First-principles data

Formula & Symmetry & System & Theory & Remark & Result \\
\hline
2H-copper scandium oxide & P6$_3$/mmc & (11$\bar{2}$0) slab, thickness t = 6.5 Å & DFT-PBE & - & ionization energy 4.5 eV \\
Al$_2$Cl$_5$F & I4/mmm & - & SevenNet-l3i5 (machine-learned potential) & - & volume 23 Å³ per atom \\
Cs3RbAu7Sn2 & R3m & - & DFT-PBEsol & - & density of states within about 0.4 eV of the Fermi level 0.264 states/eV per atom; energy of mixing from Cs4Au7Sn2 and Rb4Au7Sn2 in the R-3m structure 1.811 meV/atom \\
ScInAlN3 & P3m1 & - & DFT-PBE & - & lattice constant a 3.143 Å; lattice constant c 15.44 Å \\
Pt$_3$SSe$_3$Te$_2$ & P3m1 & - & optB88-vdW & - & density of states within about 0.4 eV of the Fermi level 0.285 states/eV per atom \\
Cu$_2$Mg$_3$As$_2$Te & P4/mmm & bromine incorporated on the tellurium sublattice (Br$_{Te}$), substituted fraction x = 1/4 & DFT-PBEsol & - & lattice constant a 3.984 Å; lattice constant c 9.327 Å; mean distance from the doped site to its 6 nearest neighbours 2.817 Å; change in volume per atom -1.031 % \\
CrCsS$_2$ & R$\bar{3}$m & (11$\bar{2}$0) slab, thickness t = 3.7 Å & DFT-r2SCAN & - & magnetic moment 0.8 μB per atom \\
Sn$_3$Ge$_6$Si & Cm & neutral tin vacancy (V$_{Sn}$) (site 3 of 3), 30-atom cell, μ$_i$ = μ$_i$(pure element) & DFT-r2SCAN & doubtful: it includes the strain energy of another functional's geometry & formation energy 2.8 eV \\